Simulation summary

- clean Si(001)-2×1, band of the Si-H stretch of SiH2 bonded to two Si (2 modes per cell) at the reacting site after the step Si2H6(g) → Si2H5* + H* (at the two atoms of one dimer (bare Si and bare Si)), 2.4 nm² cell: GGA-PBEsol (remark: not checked against measurements; the product may have lower forms; rough, from few k-points) per-cell infrared absorption intensity summed over x and y in the surface plane 84 km/mol
- NH<sub>2</sub>-terminated α-cristobalite SiO<sub>2</sub>(101) (4.9 NH<sub>2</sub>/nm²), band of the umbrella of CH3 bonded to C (3 modes per cell) at the reacting site after the step N-H* + Hf(NEtMe)4 → N-Hf(NEtMe)3* + HNEtMe, 1.6 nm² per periodic cell: GGA-PBEsol (remark: not checked against measurements; one of several forms of this termination; the product may have lower forms) IR band intensity per simulation cell (electric field along the surface normal) 2.6 km/mol
- β-Si<sub>3</sub>N<sub>4</sub>(0001) surface terminated with 6.0 NH<sub>2</sub> and 6.0 NH per nm², band of the antisymmetric deformation of CH3 bonded to N (4 modes per cell) at the reacting site after the step N-H* + SiMe3(NMe2) → N-SiMe2(NMe2)* + CH4, 1.5 nm² per periodic cell: r²SCAN+rVV10 (remark: not checked against measurements; the product may have lower forms) IR band intensity per simulation cell (electric field along the surface normal) 19 km/mol